DFT results

compound, space group, method, "⟨d_NN⟩ (Pd site, 12-fold coordination) [angstrom]"
monoclinic Pd₈Sn₃, "C2/m, No. 12", DFT (PBEsol), 2.825
monoclinic Co₂PtPd₈, "C2/m, No. 12", r2SCAN meta-GGA, 2.744
Fe2CoPd8, C2/m, DFT (PBEsol), 2.705
monoclinic V₂Co₃Pd, "C2, No. 5", DFT (PBEsol), 2.557